Calculated properties

r²SCAN predicts that the Mössbauer hyperfine parameters of 121Sb in V9Sb7O32 (P-1, #2) has a mean isomer shift against InSb of 7.44 mm/s.